Computed values

zinc defect in Al18Ga18N36
functional: VASP (HSE06 on PBE+U geometries)
log₁₀ of the hole capture constant c_p: -5.59 cm³/s
radiative electron trapping coefficient: 0.593 10⁻¹³ cm³/s

cadmium defect in Al8Ga28N36
functional: VASP (PBE+U)
log₁₀ of the hole capture constant c_p: -7.23 cm³/s
radiative electron trapping coefficient: 0.478 10⁻¹³ cm³/s

cadmium defect in Al12Ga24N36
functional: VASP (PBE+U)
log₁₀ of the hole capture constant c_p: -7.01 cm³/s
luminescence energy E_lum: 2.84 eV
radiative electron trapping coefficient: 0.416 10⁻¹³ cm³/s

magnesium defect in GaN
functional: VASP (PBE+U)
log₁₀ of the hole capture constant c_p: -4.39 cm³/s
luminescence energy E_lum: 2.70 eV

Al6Ga30N36 with the Sr–O pair defect
functional: HSE06 multiphonon capture (equal parabolas, linear coupling) plus radiative capture
log₁₀ of the hole capture constant c_p: -6.46 cm³/s

AlN with the Na–O pair defect
functional: HSE06 multiphonon capture (equal parabolas, linear coupling) plus radiative capture
log₁₀ of the hole capture constant c_p: -9.95 cm³/s

magnesium defect in Al25Ga5In6N36
functional: HSE06 multiphonon capture (equal parabolas, linear coupling) plus radiative capture
log₁₀ of the hole capture constant c_p: -5.34 cm³/s